Relaxed structures from a DFT study of the reaction GaMe3 → GaMe2* + Me* (dissociative adsorption) on bare Pt(111)

They can include metastable forms and reference structures, such as a clean host or a free molecule. Learned potentials proposed many of the starting structures, and made any amorphous part.

A slab (C3GaH9Pt64), relaxed in r2SCAN+rVV10 with the first 32 atoms held:
77
Lattice="11.1024 0 0 -5.5512 9.615 0 0 0 25" pbc="T T F"
Pt 0 1.603 6
Pt 2.776 1.603 6
Pt 5.551 1.603 6
Pt 8.327 1.603 6
Pt -1.388 4.006 6
Pt 1.388 4.006 6
Pt 4.163 4.006 6
Pt 6.939 4.006 6
Pt -2.776 6.41 6
Pt 0 6.41 6
Pt 2.776 6.41 6
Pt 5.551 6.41 6
Pt -4.163 8.814 6
Pt -1.388 8.814 6
Pt 1.388 8.814 6
Pt 4.163 8.814 6
Pt 1.388 0.801 8.266
Pt 4.163 0.801 8.266
Pt 6.939 0.801 8.266
Pt 9.715 0.801 8.266
Pt 0 3.205 8.266
Pt 2.776 3.205 8.266
Pt 5.551 3.205 8.266
Pt 8.327 3.205 8.266
Pt -1.388 5.609 8.266
Pt 1.388 5.609 8.266
Pt 4.163 5.609 8.266
Pt 6.939 5.609 8.266
Pt -2.776 8.012 8.266
Pt 0 8.012 8.266
Pt 2.776 8.012 8.266
Pt 5.551 8.012 8.266
Pt 5.556 -0.001 10.512
Pt 8.329 0 10.512
Pt 1.397 2.401 10.501
Pt 4.179 2.402 10.511
Pt 6.936 2.41 10.533
Pt 9.708 2.397 10.514
Pt 0.002 4.803 10.502
Pt 2.785 4.802 10.503
Pt 8.321 4.799 10.52
Pt -1.391 7.205 10.506
Pt 1.397 7.209 10.501
Pt 4.184 7.192 10.534
Pt 6.927 7.193 10.541
Pt -5.547 9.608 10.505
Pt -2.772 9.607 10.503
Pt 5.564 4.818 10.554
Pt 0.022 1.593 12.779
Pt 2.782 1.594 12.786
Pt 5.541 1.568 12.838
Pt 8.354 1.583 12.825
Pt -1.368 4.013 12.785
Pt 1.398 3.996 12.787
Pt 4.17 3.999 12.775
Pt -2.761 6.4 12.793
Pt 0.009 6.399 12.788
Pt 2.777 6.403 12.785
Pt -4.144 8.807 12.78
Pt -1.38 8.801 12.792
Pt 1.388 8.784 12.793
Pt 4.173 8.801 12.777
Pt 6.957 4.006 12.875
Pt 5.56 6.407 12.992
Ga 6.819 2.411 14.891
C 5.544 6.505 15.045
H 9.29 1.324 15.255
H 5.774 5.512 15.429
H 4.551 6.822 15.364
H 6.299 7.226 15.358
H 4.533 3.395 15.636
C 8.469 1.767 15.819
C 5.33 2.831 16.119
H 8.85 2.65 16.339
H 8.104 1.034 16.544
H 4.923 1.88 16.471
H 5.717 3.388 16.976

A slab (C3GaH9Pt64), relaxed in r2SCAN+rVV10 with the first 32 atoms held:
77
Lattice="11.1024 0 0 -5.5512 9.615 0 0 0 25" pbc="T T F"
Pt 0 1.603 6
Pt 2.776 1.603 6
Pt 5.551 1.603 6
Pt 8.327 1.603 6
Pt -1.388 4.006 6
Pt 1.388 4.006 6
Pt 4.163 4.006 6
Pt 6.939 4.006 6
Pt -2.776 6.41 6
Pt 0 6.41 6
Pt 2.776 6.41 6
Pt 5.551 6.41 6
Pt -4.163 8.814 6
Pt -1.388 8.814 6
Pt 1.388 8.814 6
Pt 4.163 8.814 6
Pt 1.388 0.801 8.266
Pt 4.163 0.801 8.266
Pt 6.939 0.801 8.266
Pt 9.715 0.801 8.266
Pt 0 3.205 8.266
Pt 2.776 3.205 8.266
Pt 5.551 3.205 8.266
Pt 8.327 3.205 8.266
Pt -1.388 5.609 8.266
Pt 1.388 5.609 8.266
Pt 4.163 5.609 8.266
Pt 6.939 5.609 8.266
Pt -2.776 8.012 8.266
Pt 0 8.012 8.266
Pt 2.776 8.012 8.266
Pt 5.551 8.012 8.266
Pt 0.005 0.012 10.509
Pt 2.781 0.001 10.504
Pt 5.56 0.007 10.505
Pt 8.332 0.009 10.504
Pt -1.378 2.412 10.531
Pt 1.391 2.411 10.526
Pt 4.17 2.406 10.507
Pt 6.948 2.429 10.542
Pt -0.003 4.806 10.525
Pt 2.774 4.805 10.51
Pt 5.577 4.804 10.532
Pt 8.326 4.794 10.548
Pt -4.154 7.213 10.505
Pt -1.386 7.207 10.503
Pt 1.391 7.213 10.506
Pt 4.173 7.21 10.498
Pt 0.02 1.581 12.839
Pt 2.808 1.595 12.791
Pt 5.565 1.598 12.786
Pt 8.328 1.594 12.786
Pt 1.423 4.023 12.825
Pt 4.183 4.013 12.776
Pt -2.756 6.411 12.783
Pt 0.014 6.435 12.791
Pt 2.794 6.43 12.783
Pt 5.559 6.423 12.78
Pt -4.15 8.817 12.785
Pt -1.377 8.816 12.787
Pt 1.403 8.819 12.79
Pt 4.181 8.82 12.787
Pt -1.381 4.022 12.862
Pt 6.948 4.015 12.99
Ga -0.07 3.121 14.886
C 6.867 4.043 15.044
H 2.187 4.606 15.256
H 6.015 4.653 15.344
H 6.748 3.016 15.39
H 7.798 4.472 15.411
H 8.975 1.716 15.599
C 1.385 4.128 15.818
C 9.824 2.162 16.117
H 0.859 4.897 16.39
H 1.825 3.393 16.498
H -0.699 1.37 16.596
H -1.634 2.856 16.881

A slab (C3GaH9Pt64), relaxed in r2SCAN+rVV10 with the first 32 atoms held:
77
Lattice="11.1024 0 0 -5.5512 9.615 0 0 0 25" pbc="T T F"
Pt 0 1.603 6
Pt 2.776 1.603 6
Pt 5.551 1.603 6
Pt 8.327 1.603 6
Pt -1.388 4.006 6
Pt 1.388 4.006 6
Pt 4.163 4.006 6
Pt 6.939 4.006 6
Pt -2.776 6.41 6
Pt 0 6.41 6
Pt 2.776 6.41 6
Pt 5.551 6.41 6
Pt -4.163 8.814 6
Pt -1.388 8.814 6
Pt 1.388 8.814 6
Pt 4.163 8.814 6
Pt 1.388 0.801 8.266
Pt 4.163 0.801 8.266
Pt 6.939 0.801 8.266
Pt 9.715 0.801 8.266
Pt 0 3.205 8.266
Pt 2.776 3.205 8.266
Pt 5.551 3.205 8.266
Pt 8.327 3.205 8.266
Pt -1.388 5.609 8.266
Pt 1.388 5.609 8.266
Pt 4.163 5.609 8.266
Pt 6.939 5.609 8.266
Pt -2.776 8.012 8.266
Pt 0 8.012 8.266
Pt 2.776 8.012 8.266
Pt 5.551 8.012 8.266
Pt -0.003 0.005 10.507
Pt 2.773 0.001 10.5
Pt 5.548 0.017 10.511
Pt 8.322 0.002 10.501
Pt 1.388 2.41 10.506
Pt 4.168 2.417 10.521
Pt 6.925 2.42 10.523
Pt 9.708 2.411 10.505
Pt -0.005 4.817 10.502
Pt 2.783 4.808 10.515
Pt 8.311 4.809 10.515
Pt -1.398 7.218 10.503
Pt 1.388 7.218 10.502
Pt 4.177 7.206 10.542
Pt 6.919 7.206 10.54
Pt 5.546 4.833 10.564
Pt -0.008 1.62 12.787
Pt 2.754 1.61 12.784
Pt 8.332 1.61 12.779
Pt -1.395 4.024 12.786
Pt 1.373 4.022 12.785
Pt 4.143 4.03 12.825
Pt 6.942 4.032 12.84
Pt -2.774 6.427 12.787
Pt -0.008 6.424 12.786
Pt 2.756 6.433 12.785
Pt -4.157 8.837 12.782
Pt -1.389 8.831 12.789
Pt 1.374 8.829 12.79
Pt 4.146 8.836 12.782
Pt 5.543 1.592 12.853
Pt 5.548 6.462 13.003
Ga 5.666 3.064 14.918
C 5.548 6.592 15.054
H 5.692 7.635 15.337
H 3.225 4.034 15.415
H 6.371 5.986 15.436
H 4.588 6.227 15.417
H 7.979 2.091 15.568
C 3.981 3.423 15.909
C 7.282 2.791 16.03
H 3.541 2.445 16.117
H 7.793 3.744 16.174
H 4.275 3.9 16.848
H 6.957 2.406 17

A slab (C3GaH9Pt64), relaxed in r2SCAN+rVV10 with the first 32 atoms held:
77
Lattice="11.1024 0 0 -5.5512 9.615 0 0 0 25" pbc="T T F"
Pt 0 1.602 6
Pt 2.776 1.602 6
Pt 5.551 1.602 6
Pt 8.327 1.602 6
Pt -1.388 4.006 6
Pt 1.388 4.006 6
Pt 4.163 4.006 6
Pt 6.939 4.006 6
Pt -2.776 6.41 6
Pt 0 6.41 6
Pt 2.776 6.41 6
Pt 5.551 6.41 6
Pt -4.163 8.814 6
Pt -1.388 8.814 6
Pt 1.388 8.814 6
Pt 4.163 8.814 6
Pt 1.388 0.801 8.266
Pt 4.163 0.801 8.266
Pt 6.939 0.801 8.266
Pt 9.715 0.801 8.266
Pt 0 3.205 8.266
Pt 2.776 3.205 8.266
Pt 5.551 3.205 8.266
Pt 8.327 3.205 8.266
Pt -1.388 5.609 8.266
Pt 1.388 5.609 8.266
Pt 4.163 5.609 8.266
Pt 6.939 5.609 8.266
Pt -2.776 8.012 8.266
Pt 0 8.012 8.266
Pt 2.776 8.012 8.266
Pt 5.551 8.012 8.266
Pt 5.542 0.008 10.498
Pt 8.306 0.037 10.539
Pt 11.09 -0.001 10.502
Pt 1.366 2.397 10.502
Pt 4.166 2.392 10.498
Pt -0.015 4.8 10.482
Pt 2.776 4.8 10.489
Pt 5.573 4.771 10.539
Pt -1.405 7.195 10.503
Pt 1.381 7.216 10.489
Pt 4.157 7.208 10.487
Pt 6.933 7.2 10.503
Pt -2.784 9.61 10.501
Pt 9.674 2.385 10.574
Pt 8.29 4.781 10.576
Pt 6.963 2.417 10.659
Pt -0.002 1.579 12.799
Pt 2.747 1.583 12.784
Pt 5.499 1.572 12.797
Pt -1.314 4.046 12.762
Pt 1.385 4 12.774
Pt 4.098 3.99 12.759
Pt -2.797 6.418 12.801
Pt -0.007 6.41 12.775
Pt 2.757 6.4 12.782
Pt 5.519 6.418 12.758
Pt -4.181 8.803 12.786
Pt -1.418 8.798 12.784
Pt 1.342 8.768 12.761
Pt 4.154 8.783 12.758
Pt 8.288 1.491 13.149
Pt 6.816 4.028 13.148
Ga 8.701 3.437 14.757
C 8.174 0.767 15.111
C 6.117 4.278 15.107
H 5.073 4.599 15.066
H 2.41 9.31 15.074
H 9.125 0.905 15.628
H 7.356 1.253 15.645
H 6.154 3.33 15.647
H 6.689 5.051 15.623
C 9.007 3.619 16.66
H -1.132 3.168 16.901
H -2.058 4.681 16.904
H 8.223 3.138 17.242
